First-principles data

HSE predicts that Mg2SnO4 (space group Pbam) has a calculated band gap of 4.70 eV.
r²SCAN gives BaGe3O10Sc2 (space group P2_1/m, no. 11) an elastic stiffness C11 of 196 GPa, an elastic stiffness C12 of 75.0 GPa, an elastic stiffness C13 of 72.8 GPa, an elastic stiffness C22 of 131 GPa, an elastic stiffness C23 of 50.8 GPa and an elastic stiffness C33 of 171 GPa.
r²SCAN gives Pt2Zn11 (space group I-43m, no. 217) a ΔE_f of -0.31 eV per atom.
r2SCAN+U+rVV10 gives Br8CrNa5 (space group Cmmm, no. 65) a volume of 27.8 Å3/atom.
r²SCAN predicts that Be2H8LiNa3 (space group P-3m1, no. 164) has an in-plane (ab) electron effective mass of 0.52 m_0 and an electron effective mass along [001] of 0.63 m_0.
r²SCAN gives AlCLa2Y (space group P4/mmm, no. 123) an Y–C nearest-neighbor distance of 2.47 Å, a La–C nearest-neighbor distance of 2.61 Å and a La–Al nearest-neighbor distance of 3.59 Å.
r²SCAN gives Ga2IrY2 (space group C2/m, no. 12) a calculated band gap including spin-orbit coupling of 0.00 eV.
r2SCAN+rVV10 shifted to the HSE06 gap gives Br5CdCs3 (space group I4/mcm, no. 140) a long-wavelength refractive index of 1.74, a clamped-ion dielectric permittivity ε(∞) of 3.01, a refractive index n (λ = 589 nm) of 1.77, an optical anisotropy Δn in the long-wavelength limit of 0.004, a Δn at 589 nm of 0.004 and a reciprocal dispersive power of 33.
r²SCAN predicts that AlPd5Sc (space group P4/mmm, no. 123) has a Pd–Al nearest-neighbor distance of 2.49 Å, a nearest-neighbour Pd–Pd distance of 2.82 Å and a Sc–Pd nearest-neighbor distance of 2.82 Å.
r²SCAN predicts that C2Cs2Pd (space group P-3m1, no. 164) has a bulk modulus of 32 GPa.
r²SCAN gives inverse perovskite CInSc3 a Drude plasma energy ħΩ_p of 0.74 eV, an rms electron group velocity at E_F of 2.47 ×10⁵ m/s and an electrical resistivity times electron MFP of 228 ×10⁻¹⁶ Ω m².
r²SCAN gives MgRhSi (space group P4/nmm) a real part of the dielectric constant at a wavelength of 633 nm of -1.7 and an optical dielectric constant (imaginary part, 633 nm) of 16.
r²SCAN predicts that Sr3CaZn (space group C2/m) has a net magnetic moment μ of 0.02 μB/atom.
HSE gives AsClCoO2 (space group P2_1/m, no. 11) a calculated band gap of 3.76 eV.
r²SCAN predicts that Ba4Nb2O9 (space group P-3m1, no. 164) has an elastic stiffness C11 of 167 GPa, an elastic stiffness C12 of 58.9 GPa, an elastic stiffness C13 of 51.1 GPa, an elastic stiffness C33 of 120 GPa, an elastic stiffness C44 of 41.8 GPa and an elastic stiffness C14 of 2.2 GPa.
r²SCAN gives Li4Np3Se8Y (space group R-3m, no. 166) a volume of 24.4 Å3/atom.
r²SCAN predicts that InRh2Y (space group P4/mmm, no. 123) has an interband ε_2 at 3 eV of 9.5 and an interband ε_2 at 5 eV of 10.
r²SCAN gives ClHoO3Te (space group Pnma, no. 62) (remark: 4f levels left out) a first-order pressure coefficient of the electronic gap of -103 meV/GPa, a calculated hydrostatic deformation potential of the gap (dE_g/dlnV) of 3.85 eV, a calculated derivative of the smallest direct gap with respect to ln V of 4.46 eV and a bulk modulus of 37.2 GPa.
r²SCAN predicts that Ca3In12Zn (space group P4/mmm, no. 123) has an interband ε_2 at 3 eV of 5.9 and an interband ε_2 at 5 eV of 3.4.
r²SCAN predicts that Ba2PPd6Sb (space group R-3m, no. 166) has a reflectivity at 450 nm of 44 %, a reflectivity at 550 nm of 48 %, a reflectivity at 633 nm of 47 % and a reflectivity at 650 nm of 49 %.
r²SCAN predicts that Ag6BaSr2 (space group P6/mmm, no. 191) has a Fermi-level density of states of 0.36 per eV per atom.
r2SCAN+U gives KMnPuBr6 (space group P-31c) a K 3p orbital occupancy per atom of 6.0, a K 3p-band center vs. VBM (occupied states) of -12.74 eV, a Mn 3d orbital occupancy per atom of 5.2, a Mn 3d-band center vs. VBM (occupied states) of -3.47 eV, a Pu 6d orbital occupancy per atom of 1.8 and a Pu 5f orbital occupancy per atom of 5.2.
r²SCAN gives ordered ScHf0.25Zr0.75 (space group Pmn2_1, no. 31) (remark: metallic, and in good metals electrons carry most of the heat) a bulk modulus divided by modulus of rigidity of 1.94, a longitudinal sound velocity v_L of 4.79 km s⁻¹, a shear-wave speed c_s of 2.65 km s⁻¹, a mean acoustic wave velocity of 2.95 km s⁻¹, a Θ_D of 305 K and an amorphous limit of the lattice thermal conductivity of 0.68 W/m·K.
r²SCAN predicts that cubic perovskite CuLaO3 has a La 5d orbital occupancy per atom of 1.1, a La 5d-band center vs. VBM (occupied states) of -3.21 eV, a La 4f orbital occupancy per atom of 0.2, a La 4f-band center vs. VBM (occupied states) of -2.29 eV, a Cu 3d orbital occupancy per atom of 8.9 and a Cu 3d-band center vs. VBM (occupied states) of -3.80 eV.
r²SCAN predicts that AlCa3Li2 (space group P-3m1, no. 164) has a lightness (L*) of 73, a CIELAB a* of 4, a CIELAB b* of -4 and a CIE 1976 a,b chroma of 5.
r2SCAN+rVV10 gives AgCl6Cs2Ir (space group Fm-3m, no. 225) a ΔE_f of -1.44 eV per atom.
r2SCAN+rVV10 predicts that La3Se6Y (space group Pnnm, no. 58) has an electron effective mass m_n* (density of states) of 0.49 m_0, an effective conduction band density of states (300 K) of 8.5e+18 per cm³, a ΔE to next CB of 0.18 eV, a hole effective mass m_p* of 0.55 m_0, a valence-band density-of-states effective mass of 0.61 m_0 and a N_v at room temperature of 1.2e+19 per cm³.
r2SCAN+U predicts that AlFeNa2O4 (space group P2/m, no. 10) has a ΔE_f of -2.31 eV per atom.
r²SCAN gives Mg3RhPt2 (space group P-3m1) a calculated band gap of 0.00 eV.
r2SCAN+U gives FeO4SnZn (space group Imma, no. 74) a net magnetic moment μ of 0.00 μB/atom.
r²SCAN gives Ce2RuZn4 (space group P4/nmm) a Zn 3d orbital occupancy per atom of 9.9 and an occupied Zn 3d band centre relative to E_F of -7.64 eV.
r²SCAN predicts that ordered Mg0.5Zn0.5Rh3 (space group C2/m, no. 12) has a nearest-neighbour Rh–Rh distance of 2.67 Å, a Rh–Zn nearest-neighbor distance of 2.67 Å and a Mg–Rh nearest-neighbor distance of 2.70 Å.